First-principles data

rev-vdW-DF2 predicts that the I-transfer step from adsorbed BI3 to the Mo(110) surface, BI3* → BI2* + I* (remark: this method missed its lab check; no saddle, as the path falls straight to the products; a reactant or product has no intact minimum; further bonds break past the saddle) has a barrier along the proposed path, relative to the adsorbed reactant of 0.02 eV and an energy of the highest point on the proposed path relative to the gas-phase reactant of -1.51 eV.

r2SCAN+rVV10//rev-vdW-DF2 predicts that the reaction Ru(C6H6)(chd)* → Ru(C6H6)* + chd* on Ru(10-15) precovered with 5.9 O per nm² (1.69 nm² cell, chd: 1,3-cyclohexadiene) (remark: the same calculation in rev-vdW-DF2 missed its lab check on clean surfaces' barriers; the layer rearranges into a higher form than its reference, and a lower one may exist; an adsorbate's ring lies on the surface, and has nearly left its metal; the barrier may be far too high, as the path may not begin at the reactant's lowest pose; the search may have missed a lower arrangement of the layer; no saddle was found on the path) has a barrier along the proposed path, relative to the adsorbed reactant of 0.90 eV.